Simulation summary

NbP2O7 (Pca21, #29) | r2SCAN | effective mass of electrons along the crystallographic b axis 2.0 m0 | electron effective mass along c 2.4 m0 | conduction-band effective mass along a 6.6 m0
BaV2O6 (P-31m, #162) | r2SCAN | V/N 13.6 A^3/atom
WFeSi (F-43m, #216) | r2SCAN | calculated E_g^dir 0.95 eV | calculated band-gap energy (incl. SOC) 0.18 eV
Li2Ni3SbO8 (R-3, #148) | r²SCAN+U | ΔE_hull 7 meV per atom | crystal density 5.12 g/cc | spin-orbit-corrected formation energy per atom -1.481 eV atom⁻¹